At the HSE06 level, a slab cut parallel to the (100) plane of RuAl8 (~13 Å thick ({110} of the parent cubic lattice)) shows a work function of 3.87 eV.

At the r2SCAN level, a slab cut parallel to the (10-10) plane of Ti2Rh3Cu (film thickness ~7 Å, {211}-oriented with respect to the parent cubic axes, Au in place of the outermost Cu) shows a work function of 4.20 eV.

At the r2SCAN level, the (100) surface of SrCaSb in I4/mmm (12.1 Å film) shows a work function of 2.87 eV.

According to rMS-RPBEl, the (11-20) surface of CaNiSi2 in P6_3/mmc, No. 194 (9.6 Å thin film) has a work function of 3.76 eV.

At the r2SCAN level, the (100) surface of AlSnS2 in I4/mcm, No. 140 (11.7 Å thin film) (remark: doubtful) shows a work function of 4.34 eV.

According to GAM, the (001) surface of Pt4Cu5 in I4/mmm, No. 139 (7.6 Å thin film) has a work function of 4.96 eV.

According to HSE06, a slab cut parallel to the (11-20) plane of Ti2GaN (approximately 9 Å thick, indexed in the unit cell of the ordered structure) has a work function of 3.18 eV.

At the HSE06+D3(BJ) level, a sheet of WMo3ReS10 in Cm (2 layers) shows a work function of 4.24 eV.

At the r2SCAN+rVV10 level, the (110) surface of Mg4MnPd5 in P4/mmm, No. 123 (6.4 Å thin film) (remark: not the ground state) shows a work function of 4.16 eV.

At the HSE06 level, the (010) surface of Y2CuAl3 in Cm (8.9 Å film) shows a work function of 3.87 eV.

According to BEEF-vdW, a slab cut parallel to the (001) plane of MnO2 (~10 Å thick) (remark: not the ground state; doubtful) has a work function of 7.13 eV.

According to MGGAC, the (10-10) surface of B8 AlP (18.6 Å thin film) has a work function of 6.34 eV.

At the HSE06 level, the (10-10) surface of WPt5 in R32, No. 155 (8.3 Å thin film) shows a work function of 5.05 eV.

According to HSE06, the (0001) surface of VSn2 in P6_422, No. 181 (7.3 Å thin film) (remark: doubtful) has a work function of 4.21 eV.

According to HISS, the (100) surface of BaPt2GeBi in P2_1/m, No. 11 (14.3 Å thin film) has a work function of 3.68 eV.

According to r2SCAN, the (110) surface of BaCaZnIn in F-43m (8.3 Å film) has a work function of 2.95 eV.

At the r2SCAN level, the (010) surface of Hf2TiMoSi2 in P2_1/m, No. 11 (10.5 Å thin film) shows a work function of 3.80 eV.

At the HSE06 level, a slab cut parallel to the (10-10) plane of Ta2Co3Sn (approximately 13 Å thick, indexed in the unit cell of the ordered structure) shows a work function of 4.57 eV.

At the r2SCAN level, a slab cut parallel to the (001) plane of MgZr (~10 Å thick ({100} of the parent cubic lattice)) shows a work function of 3.69 eV.

According to PBEsol, the (110) surface of SrMgLaIn in F-43m, No. 216 (5.6 Å thin film) has a work function of 2.79 eV.

At the LDA level, a slab cut parallel to the (110) plane of LaY3In2 (approximately 9 Å in thickness, {10-10}-oriented with respect to the parent hexagonal axes) shows a work function of 3.73 eV.

According to HISS, the (100) surface of Y2Pd2In in P4/mbm (11.5 Å film) has a work function of 3.19 eV.

At the BEEF-vdW level, the (101) surface of SrSc4Zn5 in P4/mmm (10.0 Å film) shows a work function of 3.51 eV.

According to PBEsol, the (110) surface of Ca2MgAu in P4/mmm, No. 123 (7.6 Å thin film) has a work function of 2.86 eV.